Simulation summary

| crystal | symmetry | theory | density of states within about 0.2 eV of the Fermi level [states/eV per atom] |
|---|---|---|---|
| Li2ZnSi3 | P3m1 | PBEsol | 0.201 |